LiCdHgGaTe4 in I-4; WC (remark: doubtful: it includes the strain energy of another functional's geometry); formation energy -0.40 eV/atom